Computed values

crystal  space group  functional  remark  Pugh's ratio B/G  longitudinal acoustic velocity [km/s]  shear wave velocity [km/s]  average acoustic velocity [km/s]  TD [K]  glass limit of κ_lat [W/(m·K)]
Y2RuPt3Si4  P-4m2  r2SCAN meta-GGA  metallic, and in good metals electrons carry most of the heat  2.25  5.37  2.84  3.17  368  0.93
monoclinic K2MoO2S2  C2/c  r²SCAN+rVV10  -  2.28  3.49  1.83  2.05  216  0.50
TlMo3Se3  P63/m  r2SCAN meta-GGA  metallic, and in good metals electrons carry most of the heat  1.98  3.02  1.66  1.85  193  0.43
orthorhombic intermetallic LaGaAl2  Cmcm  r2SCAN meta-GGA  metallic, and in good metals electrons carry most of the heat  1.55  5.02  2.96  3.28  348  0.77